DFT results

SrLaAlGeO₆ (space group No. 216), temperature: 300 by Boltzmann equation in PET-MAD, on a structure that the potential relaxed and DFT didn't -> relative coherence contribution to the lattice thermal conductivity at room temperature (BTE, machine-learned potential) 8.00 %, 4-phonon scattering normalised by total scattering for heat-transporting modes at room temperature (phonon Boltzmann equation, MLFF) 14.0 %, Λ_50 at room temperature (phonon BTE, MLIP) 5.7 nm, lattice thermal conductivity κ_a at room temperature (Boltzmann transport, ML potential) 7.44 W/m-K, MLIP-BTE κ_l ∥ b at room temperature 7.44 W/m-K, c-axis lattice thermal conductivity at room temperature from the Boltzmann transport equation with a machine-learned potential 7.44 W/m-K
Zn5Ga12O2N14 (space group Pnnm) by r²SCAN -> ρ_calc 6.02 g cm⁻³, energy relative to competing phases 71 meV per atom, atomisation energy per atom 4.07 eV atom⁻¹
YSc₂Zr₂N₅ (yttrium scandium zirconium nitride) (space group No. 12) by isotropic Eliashberg theory in r2SCAN -> isotropic Eliashberg T_c (r2SCAN, SOC-corrected where applicable) 1.0 K
SrMgZnN₂ (strontium magnesium zinc nitride) (space group No. 12) by r²SCAN -> magnetization M 0.00 μB/atom
SmLu₃Al₂O₉ (samarium lutetium aluminum oxide) (space group No. 14) by HSE06 (remark: 4f levels left out) -> computed smallest direct band-gap energy E_g,dir 5.86 eV
CoCrO3 (space group R-3), temperature: 300 by Boltzmann equation in r2SCAN -> r2SCAN BTE mode-averaged phonon linewidth normalized by frequency at room temperature 0.40 %, proportion of κ_L due to wave-like phonon tunnelling at room temperature (Boltzmann equation, r2SCAN) 0.28 %
GaHf₃N₂ (gallium hafnium nitride) (space group No. 194) by r2SCAN+rVV10 -> shear elastic modulus 133 GPa, elastic modulus 327 GPa
Ag2PdO3 (space group P63cm) by r²SCAN -> magnetization M 0.00 μB/atom
LiBO2 (space group R-3m), gap: HSE06, wavelength: 589, thickness: 500 by r²SCAN -> computed Kane energy parameter of the lowest vertical band-to-band transition 0.00 eV
LiLuTi₂O₆ (lithium lutetium titanium oxide) (space group No. 62) by HSE06 -> computed smallest direct band-gap energy E_g,dir 4.64 eV
La₂CrO₆ (lanthanum chromium oxide) (space group No. 15) by r2SCAN+U -> enthalpy of formation -3.02 eV atom⁻¹
La₃Sc₂Al₃O₁₂ (lanthanum scandium aluminum oxide) (space group No. 230), (100) surface by r²SCAN (remark: may be polar) -> surface formation energy 1.67 J m⁻²